Calculated properties

formula; space group; system; theory; remark; result
tetragonal CrNi2; I4/mmm, #139; neutral Ni on the Cr site (NiCr), supercell size: 27 atoms; r2SCAN+rVV10; -; density of states within about 0.4 eV of the Fermi level 1.170 states/eV per atom
rocksalt yttrium nitride; -; Ce replacing Y (CeY), 1-in-16 replacement; DFT-PBEsol; doubtful; "net spin moment of the cell 0.163 μB; largest spin moment on one atom 0.033 μB"
cubic La6Pd13Zn4; Im-3m, #229; Co replacing Pd (CoPd) (6-fold site), 1-in-26 replacement; HISS; -; density of states within about 0.4 eV of the Fermi level 0.321 states/eV per atom
PbSnS3; Pnma; (010) surface, 7.8 Å film; DFT (LDA); -; ionization potential 6.18 eV
tetragonal ordered Hf2Ge0.5Si0.5(100) surface; I422, #97; 13.1 Å thick; v2-sregTM; -; work function 3.10 eV
hcp Fe; P63/mmc; Ru substituting for Fe, 1 in 36; DFT-r2SCAN; doubtful: it includes the strain energy of another functional's geometry; substitution energy -3.59 eV
hexagonal ordered MoS0.5Te1.5; P-6m2, #187; -; DFT (LDA); -; calculated gap between filled and empty levels 0.000 eV
trigonal CN5Ti6; P-3m1, #164; P replacing N (PN) (site 3 of 3), 1-in-20 replacement; DFT-PBEsol; -; density of states within about 0.4 eV of the Fermi level 0.371 states/eV per atom